Simulation summary

With PBEsol (partly with r2SCAN force constants) + T-matrix and Boltzmann transport, we obtain for the point defect Rh$_{\mathrm{Ge}}$ in zinc-blende Ge$_{0.5}$Si$_{0.5}$ in F$\bar{4}$3m (ordered host, 1×10²⁰ defects per cm³ in charge state 0, spin 2S = 1) (remark: the same calculation in r2SCAN missed its lab check; leaves out scattering by the defect's spin or reorientation; rough, as its electronic state depends on the k-points; the real, disordered material conducts heat much less well) a mode-averaged phonon-defect scattering rate at ν = 0.5 THz of 0.24 ns⁻¹, a mode-averaged phonon-defect scattering rate at ν = 1 THz of 7.8 ns⁻¹, a mode-averaged phonon-defect scattering rate at ν = 1.5 THz of 290 ns⁻¹, a mode-averaged phonon-defect scattering rate at ν = 2 THz of 66 ns⁻¹, a mode-averaged phonon-defect scattering rate at ν = 3 THz of 74 ns⁻¹ and a mode-averaged phonon-defect scattering rate at ν = 4 THz of 69 ns⁻¹.
Calculations on the point defect Pd$_{\mathrm{Ga}}$ in wurtzite GaN in P6$_{3}$mc (neutral defect with 3 unpaired electrons, concentration 1 × 10²⁰ cm⁻³) with PBEsol (partly with r2SCAN force constants) + T-matrix and Boltzmann transport (remark: the same calculation in r2SCAN missed its lab check; leaves out scattering by the defect's spin or reorientation) yield a mode-averaged phonon-defect scattering rate at ν = 1 THz of 0.066 ns⁻¹, a mode-averaged phonon-defect scattering rate at ν = 1.5 THz of 0.49 ns⁻¹, a mode-averaged phonon-defect scattering rate at ν = 2 THz of 3.1 ns⁻¹, a mode-averaged phonon-defect scattering rate at ν = 3 THz of 180 ns⁻¹, a mode-averaged phonon-defect scattering rate at ν = 4 THz of 46 ns⁻¹ and a mode-averaged phonon-defect scattering rate at ν = 6 THz of 48 ns⁻¹.
Calculations on the point defect Ir$_{\mathrm{C}}$ in 4H-CSi (4H polytype, C k site, charge state -1, Ir relaxed off-site, free-carrier scattering neglected, defect concentration 1×10²⁰ cm⁻³) with PBEsol (partly with r2SCAN force constants) + T-matrix and Boltzmann transport (remark: the same calculation in r2SCAN missed its lab check on dopants that give free carriers; the defect's scattering is probably a little low; from a small supercell, whose images affect the defect strongly) yield a mode-averaged phonon-defect scattering rate at ν = 2 THz of 8.7 ns⁻¹, a mode-averaged phonon-defect scattering rate at ν = 3 THz of 420 ns⁻¹, a mode-averaged phonon-defect scattering rate at ν = 4 THz of 340 ns⁻¹, a mode-averaged phonon-defect scattering rate at ν = 6 THz of 90 ns⁻¹, a mode-averaged phonon-defect scattering rate at ν = 8 THz of 120 ns⁻¹ and a mode-averaged phonon-defect scattering rate at ν = 12 THz of 130 ns⁻¹.
With PBEsol (partly with r2SCAN force constants) + T-matrix and Boltzmann transport, we obtain for the point defect As$_{\mathrm{O}}$ in rutile O$_{2}$Sn in P4$_{2}$/mnm (1E20 defects/cm3 of charge +3, As shifted off its lattice site (interstitial-like, adjacent vacancy), phonon scattering by carriers not included) (remark: the same calculation in r2SCAN missed its lab check on dopants that give free carriers; the defect's scattering is probably a little low) a mode-averaged phonon-defect scattering rate at ν = 1.5 THz of 180 ns⁻¹, a mode-averaged phonon-defect scattering rate at ν = 2 THz of 120 ns⁻¹, a mode-averaged phonon-defect scattering rate at ν = 3 THz of 190 ns⁻¹, a mode-averaged phonon-defect scattering rate at ν = 4 THz of 190 ns⁻¹, a mode-averaged phonon-defect scattering rate at ν = 6 THz of 180 ns⁻¹ and a mode-averaged phonon-defect scattering rate at ν = 8 THz of 200 ns⁻¹.
Calculations on interstitial Al in zinc-blende GaP in F-43m (charge +1, no free-carrier scattering, 1e20 defects/cm³) with r2SCAN + T-matrix and Boltzmann transport (remark: this method missed its lab check on dopants that give free carriers; the defect's scattering is probably a little low) yield a mode-averaged phonon-defect scattering rate at ν = 0.5 THz of 0.023 ns⁻¹, a mode-averaged phonon-defect scattering rate at ν = 1 THz of 0.54 ns⁻¹, a mode-averaged phonon-defect scattering rate at ν = 1.5 THz of 7.6 ns⁻¹, a mode-averaged phonon-defect scattering rate at ν = 2 THz of 180 ns⁻¹ and a mode-averaged phonon-defect scattering rate at ν = 3 THz of 92 ns⁻¹.
With PBEsol (partly with r2SCAN force constants) + T-matrix and Boltzmann transport, we obtain for the point defect Fe$_{\mathrm{i}}$ in α-Al$_{2}$O$_{3}$ in R$\bar{3}$c (neutral defect with 2 unpaired electrons, concentration 1 × 10²⁰ cm⁻³) (remark: the same calculation in r2SCAN missed its lab check; leaves out scattering by the defect's spin or reorientation) a mode-averaged phonon-defect scattering rate at ν = 2 THz of 6.7 ns⁻¹, a mode-averaged phonon-defect scattering rate at ν = 3 THz of 300 ns⁻¹, a mode-averaged phonon-defect scattering rate at ν = 4 THz of 170 ns⁻¹, a mode-averaged phonon-defect scattering rate at ν = 6 THz of 200 ns⁻¹, a mode-averaged phonon-defect scattering rate at ν = 8 THz of 160 ns⁻¹ and a mode-averaged phonon-defect scattering rate at ν = 12 THz of 160 ns⁻¹.
Calculations on a vacant Te lattice site in cubic TeZn (charge +2, defect conc. 1E20 cm-3, w/o free-carrier scattering) with HSE06 (partly with r2SCAN force constants) + T-matrix and Boltzmann transport (remark: the same calculation in r2SCAN missed its lab check on dopants that give free carriers; the defect's scattering is probably a little low; a lower structure may have been missed; this charge state may not be the stable one) yield a mode-averaged phonon-defect scattering rate at ν = 0.5 THz of 1.2 ns⁻¹, a mode-averaged phonon-defect scattering rate at ν = 1 THz of 33 ns⁻¹, a mode-averaged phonon-defect scattering rate at ν = 1.5 THz of 100 ns⁻¹ and a mode-averaged phonon-defect scattering rate at ν = 2 THz of 100 ns⁻¹.
Calculations on the point defect Ni$_{\mathrm{i}}$ in wurtzite OZn (defect conc. 1E20/cm3, q = +2, 2 unpaired e⁻, excl. free-carrier scattering) with r2SCAN + T-matrix and Boltzmann transport (remark: this method missed its lab check on dopants that give free carriers; the defect's scattering is probably a little low; leaves out scattering by the defect's spin or reorientation) yield a mode-averaged phonon-defect scattering rate at ν = 1.5 THz of 5.9 ns⁻¹, a mode-averaged phonon-defect scattering rate at ν = 2 THz of 62 ns⁻¹, a mode-averaged phonon-defect scattering rate at ν = 3 THz of 81 ns⁻¹ and a mode-averaged phonon-defect scattering rate at ν = 4 THz of 95 ns⁻¹.
Calculations on W on In's site in wurtzite InN in P63mc (charge +3, no free-carrier scattering, 1e20 defects/cm³) with r2SCAN + T-matrix and Boltzmann transport (remark: this method missed its lab check on dopants that give free carriers; the defect's scattering is probably a little low) yield a mode-averaged phonon-defect scattering rate at ν = 0.5 THz of 0.027 ns⁻¹, a mode-averaged phonon-defect scattering rate at ν = 1 THz of 0.48 ns⁻¹, a mode-averaged phonon-defect scattering rate at ν = 1.5 THz of 2.9 ns⁻¹, a mode-averaged phonon-defect scattering rate at ν = 2 THz of 11 ns⁻¹, a mode-averaged phonon-defect scattering rate at ν = 3 THz of 59 ns⁻¹ and a mode-averaged phonon-defect scattering rate at ν = 4 THz of 65 ns⁻¹.
Calculations on the point defect Pt$_{\mathrm{Ga}}$ in GaInO$_{4}$Zn in R3m (ordered supercell, defect charge -1, Pt displaced from the lattice site after relaxation, defect density 1e20 cm^-3, excluding scattering by free carriers) with r2SCAN + T-matrix and Boltzmann transport (remark: this method missed its lab check on dopants that give free carriers; the defect's scattering is probably a little low; the real, disordered material conducts heat much less well) yield a mode-averaged phonon-defect scattering rate at ν = 0.5 THz of 0.058 ns⁻¹, a mode-averaged phonon-defect scattering rate at ν = 1 THz of 1.2 ns⁻¹, a mode-averaged phonon-defect scattering rate at ν = 1.5 THz of 9.2 ns⁻¹, a mode-averaged phonon-defect scattering rate at ν = 2 THz of 63 ns⁻¹, a mode-averaged phonon-defect scattering rate at ν = 3 THz of 81 ns⁻¹ and a mode-averaged phonon-defect scattering rate at ν = 4 THz of 91 ns⁻¹.
With PBEsol (partly with r2SCAN force constants) + T-matrix and Boltzmann transport, we obtain for the point defect Mg$_{\mathrm{i}}$ in B3 AlP (charge +2, defect conc. 1E20 cm-3, w/o free-carrier scattering) (remark: the same calculation in r2SCAN missed its lab check on dopants that give free carriers; the defect's scattering is probably a little low) a mode-averaged phonon-defect scattering rate at ν = 1 THz of 0.090 ns⁻¹, a mode-averaged phonon-defect scattering rate at ν = 1.5 THz of 0.58 ns⁻¹, a mode-averaged phonon-defect scattering rate at ν = 2 THz of 2.4 ns⁻¹, a mode-averaged phonon-defect scattering rate at ν = 3 THz of 30 ns⁻¹, a mode-averaged phonon-defect scattering rate at ν = 4 THz of 93 ns⁻¹ and a mode-averaged phonon-defect scattering rate at ν = 6 THz of 180 ns⁻¹.
With r2SCAN + T-matrix and Boltzmann transport, we obtain for interstitial Cl in BN in F-43m (charge +1, no free-carrier scattering, 1e20 defects/cm³) (remark: this method missed its lab check on dopants that give free carriers; the defect's scattering is probably a little low; rough, as a distortion around the defect is nearly unstable) a mode-averaged phonon-defect scattering rate at ν = 3 THz of 490 ns⁻¹, a mode-averaged phonon-defect scattering rate at ν = 4 THz of 45 ns⁻¹, a mode-averaged phonon-defect scattering rate at ν = 6 THz of 25 ns⁻¹, a mode-averaged phonon-defect scattering rate at ν = 8 THz of 110 ns⁻¹, a mode-averaged phonon-defect scattering rate at ν = 12 THz of 180 ns⁻¹ and a mode-averaged phonon-defect scattering rate at ν = 16 THz of 180 ns⁻¹.